Calculated properties

Crystal & Symmetry & System & Theory & Remark & Result \\
\hline
HfTiV2Si4 & #47 & - & optB88-vdW & doubtful: it includes the strain energy of another functional's geometry & formation energy from the elements -0.3 eV per atom \\
Mn3STe2 & #156 & - & MS1 & - & density of states within about 0.4 eV of the Fermi energy 0.373 states/eV per atom; spin polarisation in the vicinity of the Fermi level -84.46 %; max. atomic spin moment ms 4.511 μB \\
LiS2 & #205 & - & WC & - & volume per atom 18 Å^3/atom \\
Sc5Pt4Sn & #123 & [100] axis strained uniaxially by +0.8% & r²SCAN & - & theoretical band gap Eg 0.0 eV \\
NbS2 & #205 & - & LDA & - & density of states within about 0.4 eV of the Fermi energy 0.931 states/eV per atom; E − E(R3m) 413.4 meV atom⁻¹; shear modulus (VRH average) 29.04 GPa; modulus of elasticity (Hill average) 81.40 GPa; Poisson's ratio from the Hill-averaged bulk and shear moduli 0.402; vL (polycrystal) 6.042 km s⁻¹ \\
Hf8In & #139 & - & MACE-MPA-0 (machine-learned potential) & - & volume per atom 22 Å^3/atom \\
TiSnPt2S8 & C2/m & - & GFN1-xTB (tight binding) & doubtful & me* 0.92 mₑ \\
RuPt2NiAl4 & #65 & biaxially strained by -2% in the (010) plane & r²SCAN & - & largest Ru–ligand distance in the first coordination shell 3.081 Å; relative change in the (010) interplanar spacing 2.623 % \\
Ru2NiGe2 & #107 & - & MACE-MPA-0 (machine-learned potential) & - & formation energy from the elements -0.1 eV per atom \\
Fe2Co2Pd5Au3 & #8 & - & HISS & - & theoretical band gap Eg 0.0 eV \\
FeCoPd6 & #123 & biaxially strained by -2.25% in the (001) plane & GGA-PBEsol & - & net spin moment 0.9 μB per atom \\
BaYCu2Pb2 & P-3m1 & - & SCAN & doubtful: it includes the strain energy of another functional's geometry & formation energy from the elements -0.6 eV per atom \\